Computed values

When MnVI4 (space group Imma) is calculated with r2SCAN+rVV10, the magnetic moment is 0.00 μB per atom.